Computed values

Experimentally, the (110) surface of GaAs (F-43m) has a surface energy of 0.86 J/m² (zinc-blende, (110) face). Within PBE+D3(BJ), a (110)-oriented zincblende GaAs surface (F-43m) (18.3 Å film) (remark: doubtful: it includes the strain energy of another functional's geometry) is found to have a γ_surf of 0.8 J m-2.
A neutral Co_Ru center in RuCo3Si4 (R3) (32-atom cell) was studied in PBEsol, where its total magnetization of the cell equals 2.018 μB and its highest spin magnetic moment among all atomic sites equals 0.305 μB.
Within rVV10, Br substituting for Se in PtSeTe (P3m1) (1 in 9) (remark: doubtful: it includes the strain energy of another functional's geometry) is found to have a substitutional energy of -0.1 eV.
A two-dimensional (2D) nanosheet of W2S3Se (Cm) (1 layer) was studied in PBE+D3(BJ) (remark: doubtful), where its ionization potential (IP) equals 5.3 eV.